Calculated properties

When the (0001) face of RhZn2Ga (space group P63/mmc, no. 194) (7.9 Å film) is calculated with DFT (LDA) (remark: doubtful), the density of states within about 0.2 eV of the Fermi level is 0.438 states/eV per atom.

We ran HISS on the (001) face of Mg4Co (space group C2/c, no. 15) (7.8 Å film) and found that its density of states within about 0.2 eV of the Fermi level is 0.356 states/eV per atom, its spin polarisation near the Fermi level is 9.14 % and its largest spin moment on one atom is 1.870 μB.

We ran DFT (LDA) on the (110) face of Sc2CoIn (space group P4/mmm, no. 123) (8.9 Å film) and found that its density of states within about 0.2 eV of the Fermi level is 0.881 states/eV per atom and its largest spin moment on one atom is 0.001 μB.

When a 2D slab of Zr2TaSe5Te (space group Cm, no. 8) (1 layer) is calculated with r2SCAN+D3(BJ), the density of states within about 0.2 eV of the Fermi level is 0.359 states/eV per atom.

We ran DFT (LDA) on the (101) face of ThCr2Si2-type LaCo2P2 (7.1 Å film) and found that its density of states within about 0.2 eV of the Fermi level is 0.613 states/eV per atom and its largest spin moment on one atom is 0.000 μB.

We ran HSEsol on the (10-10) surface of Ta2MoN3 (space group P-62m) (13.4 Å film) and found that its density of states within about 0.2 eV of the Fermi level is 0.344 states/eV per atom.

When a sheet of 1T-CrTe2 (space group P-3m1) (2 layers) is calculated with DFT-PBEsol, the density of states within about 0.2 eV of the Fermi level is 0.619 states/eV per atom, the spin polarisation near the Fermi level is 51.10 % and the largest spin moment on one atom is 2.670 μB.

When the (110) face of CsCl-type GdCu (9.7 Å film) is calculated with optPBE-vdW, the density of states within about 0.2 eV of the Fermi level is 1.252 states/eV per atom, the spin polarisation near the Fermi level is -26.98 % and the largest spin moment on one atom is 6.794 μB.

We ran BEEF-vdW on Au8Sn (space group I4/mmm, no. 139) (remark: doubtful) and found that its density of states within about 0.2 eV of the Fermi level is 0.292 states/eV per atom.

When a (110)-oriented film of CaYPt2 (about 10 Å thick (on the ordered crystal's own axes), with Ba for the outermost Ca) is calculated with DFT-r2SCAN, the density of states within about 0.2 eV of the Fermi level is 0.463 states/eV per atom.

We ran DFT-PBEsol on the (100) face of Ba4Sr4Ca5 (space group I4/m, no. 87) (22.2 Å film) and found that its density of states within about 0.2 eV of the Fermi level is 1.470 states/eV per atom.

When a (110)-oriented film of MgPd2Cu (about 11 Å thick, with Mn for the outermost Cu) is calculated with DFT-HSE06, the density of states within about 0.2 eV of the Fermi level is 0.236 states/eV per atom and the largest spin moment on one atom is 4.502 μB.

We ran BEEF-vdW on Au3In5Sb (space group Imm2, no. 44) and found that its density of states within about 0.2 eV of the Fermi level is 0.369 states/eV per atom.

When the (110) face of Pd8In (space group I4/mmm, no. 139) (5.9 Å film) is calculated with DFT-PBEsol, the density of states within about 0.2 eV of the Fermi level is 1.384 states/eV per atom.

We ran v2-sregTM on the (010) face of Au3InAl (space group P21/m, no. 11) (8.5 Å film) (remark: doubtful) and found that its density of states within about 0.2 eV of the Fermi level is 0.332 states/eV per atom.

When Fe7Co2 (space group P-3m1, no. 164) is calculated with DFT-HSE06, the density of states within about 0.2 eV of the Fermi level is 0.421 states/eV per atom, the spin polarisation near the Fermi level is -55.88 % and the largest spin moment on one atom is 3.073 μB.

We ran MGGAC on the (11-20) surface of Ti6NO2 (space group P-31m) (5.1 Å film) and found that its density of states within about 0.2 eV of the Fermi level is 1.195 states/eV per atom.

When the (0001) face of NbRu3 (space group P63/mmc, no. 194) (4.3 Å film) is calculated with DFT-PBEsol, the density of states within about 0.2 eV of the Fermi level is 1.274 states/eV per atom.

When CaNiIn2 (space group Cmcm, no. 63) is calculated with r2SCAN+rVV10, the density of states within about 0.2 eV of the Fermi level is 0.435 states/eV per atom.

When the (110) face of Mg5PdCu4 (space group P4/mmm, no. 123) (4.4 Å film) is calculated with DFT-r2SCAN, the density of states within about 0.2 eV of the Fermi level is 0.471 states/eV per atom.

We ran DFT-PBEsol on the (11-20) face of CoCu2 (space group P-6m2, no. 187) (4.9 Å film) and found that its density of states within about 0.2 eV of the Fermi level is 0.835 states/eV per atom and its largest spin moment on one atom is 1.838 μB.

When YbPb3 (space group Pm-3m) is calculated with DFT-HSE06, the density of states within about 0.2 eV of the Fermi level is 0.291 states/eV per atom.

When the (101) face of Hf2Ti4In2C (space group I4/mmm, no. 139) (19.6 Å film) is calculated with vdW-DF3-opt2, the density of states within about 0.2 eV of the Fermi level is 1.081 states/eV per atom.

We ran DFT (LDA) on a (10-10) film of TiPdIn (about 8 Å thick, with Ga for the outermost In) and found that its density of states within about 0.2 eV of the Fermi level is 0.981 states/eV per atom.